Simulation summary

HfZrSi2O8 [C222] (uniaxial strain ε = +1% along [100]) was studied in PBE, where its calculated min. direct gap equals 3.613 eV.